Formula, Space group, Method, Cell volume per atom [Å^3/atom]
ThGeSb, P4/nmm, DFT-r2SCAN, 27.3